First-principles data

Compound & System & Method & qB(reacting Cu, TS) from Bader charge analysis [e] & qB(reacting C, TS) from Bader charge analysis [e] & qB(reacting H, TS) from Bader charge analysis [e] \\
\hline
pristine Cu(111) & reaction BuCN → C5H8N* + H* (by C-H scission; BuCN = pentanenitrile), surface cell area 0.88 nm² & r2SCAN+rVV10 & 0.11 & 0.05 & -0.16 \\